DFT results

## amorphous SiO2 (1.4 free OH per nm²), top Si atom (originally bonded to 4 O) carrying 1 acac (the surface has 1 H on its O atoms), in-plane supercell area: 1.45 nm2
r²SCAN+rVV10 results
remark: another Si also takes a fifth neighbour, which the equation doesn't show; one patch of a glass that a learned potential made; the site is in a strained three-membered ring; the surface is metastable, as it has a lower form
displacement of the Si atom away from the surface: -0.09 Å